First-principles data

At the DFT (r2SCAN) level, Li5B3O4F6 [P1] shows a mean atomic volume of 8.5 Å^3/atom.